First-principles data

[MACE-MPA-0 (machine-learned potential)] ScIrFeB2 (space group I-4m2, No. 119): lowest optical phonon at the zone centre (negative if imaginary) = 133.7 cm⁻¹
[PET-OMat-S (machine-learned potential)] Mn3Cr5 (space group Im-3m, No. 229): lowest optical phonon at the zone centre (negative if imaginary) = -60.00 cm⁻¹
[SevenNet-0 (machine-learned potential)] TaIr3O8 (space group R-3, No. 148): lowest optical phonon at the zone centre (negative if imaginary) = 29.88 cm⁻¹
[PET-MAD-S 1.6 (machine-learned potential)] BaZnGa2Al (space group I-4m2, No. 119): lowest optical phonon at the zone centre (negative if imaginary) = 63.17 cm⁻¹
[vdW-DF2] HgHO (space group C2/m, No. 12): lowest optical phonon at the zone centre (negative if imaginary) = 26.64 cm⁻¹
[r2SCAN+rVV10] C12H36Cl12O6S6Tc3 (space group P-1): lowest optical phonon at the zone centre (negative if imaginary) = 28.63 cm⁻¹
[PET-OMat-S+D3(BJ) (machine-learned potential)] Mg2SnHgSe4 (space group C2/m, No. 12): lowest optical phonon at the zone centre (negative if imaginary) = 43.67 cm⁻¹
[PBEsol] NbCo2Si (space group Fm-3m): lowest optical phonon at the zone centre (negative if imaginary) = 109.3 cm⁻¹, reflectance at 589 nm = 53.51 %, refractive index at 589 nm = 5.013, extinction coefficient at 589 nm = 2.642, refractive index at 193 nm = 1.749, extinction coefficient at 193 nm = 2.450
[PET-MAD-S 1.6+D3(BJ) (machine-learned potential)] CsK2F3 (space group P-3m1, No. 164): lowest optical phonon at the zone centre (negative if imaginary) = 62.41 cm⁻¹
[PBEsol] SrCaNI (space group P63mc, No. 186): lowest optical phonon at the zone centre (negative if imaginary) = 49.15 cm⁻¹
[PBEsol] Ti2Cu3Ni (space group Cmmm, No. 65): lowest optical phonon at the zone centre (negative if imaginary) = 77.64 cm⁻¹
[MACE-MPA-0 (machine-learned potential)] CaLa2Nb2O9 (space group I4/mmm, No. 139): lowest optical phonon at the zone centre (negative if imaginary) = -118.2 cm⁻¹
[HSE03] Ru3Ni (space group Imm2): lowest optical phonon at the zone centre (negative if imaginary) = 151.9 cm⁻¹
[rVV10] Si20H46N2O2Zn2 (space group P-1, No. 2): lowest optical phonon at the zone centre (negative if imaginary) = 21.17 cm⁻¹
[MACE-MPA-0 (machine-learned potential)] K2MgCoH6 (space group P-3m1, No. 164): lowest optical phonon at the zone centre (negative if imaginary) = 90.35 cm⁻¹
[PBEsol] ScRu2BP (space group Cmcm, No. 63): lowest optical phonon at the zone centre (negative if imaginary) = 84.90 cm⁻¹